Simulation summary

TaNaO3 (space group R3c)
functional: r²SCAN
calculated direct band gap: 3.42 eV
expt.: TaNaO3 (orthorhombic perovskite, Pnma): band gap = 4.0 eV

TlRbSb2Te4 (space group R-3m)
functional: HSE06
calculated direct band gap: 0.82 eV
density: 6.08 g/cm^3